Simulation summary

We ran PBEsol on CoSi (Pnma) and found that its DOS within ~0.4 eV of EF is 0.551 states/eV per atom. We ran PBEsol on FeNb₂ (I4/mcm) and found that its DOS within ~0.4 eV of EF is 1.178 states/eV per atom. When YLaN₂ (P4/mmm) (3/3 SL) is calculated with PBEsol, the DOS within ~0.4 eV of EF is 0.150 states/eV per atom. We ran LDA on Cu₂Au (Cmcm) and found that its DOS within ~0.4 eV of EF is 0.288 states/eV per atom. When fluorite-type SnO₂ is calculated with optB88-vdW+U, the DOS within ~0.4 eV of EF is 0.223 states/eV per atom. When CeAuSi (P63mc) is calculated with TM, the DOS within ~0.4 eV of EF is 1.532 states/eV per atom, the DOS spin polarization near EF is 62.48 % and the maximum local spin moment is 0.832 μ_B. We ran LAK on Ni₂HfSi₂ (I4/mmm) and found that its DOS within ~0.4 eV of EF is 0.525 states/eV per atom. We ran PBEsol on CaPd2Al (Pmmn) and found that its DOS within ~0.4 eV of EF is 0.380 states/eV per atom. When Cu₂SnIn (P-6m2) (1/1 SL) is calculated with HSE06, the DOS within ~0.4 eV of EF is 0.295 states/eV per atom. When FeAlLa₂O₆ (Fm-3m) (1/1 SL) is calculated with vdW-DF2, the DOS within ~0.4 eV of EF is 0.372 states/eV per atom, the DOS spin polarization near EF is -92.82 % and the maximum local spin moment is 0.844 μ_B. When NbS₂ (R3m) is calculated with HISS, the DOS within ~0.4 eV of EF is 0.486 states/eV per atom. We ran r2SCAN on CaPt2BiSb (P21/m) and found that its DOS within ~0.4 eV of EF is 0.432 states/eV per atom.